| compound | case | method | total net spin on lanthanum atoms [electrons] | total net spin on nitrogen atoms [electrons] | total net spin on oxygen atoms [electrons] | total net spin on silicon atoms [electrons] |
|---|---|---|---|---|---|---|
| A-lanthanum oxide | nitrogen on the oxygen site next to silicon on the lanthanum site, S = 1/2 center of charge +3 and roughly C1 symmetry, on the O site coordinated by 4 La at 2.39 Å on average | r²SCAN on HSE06 geometries | 0.01 | 0.63 | 0.35 | 0.00 |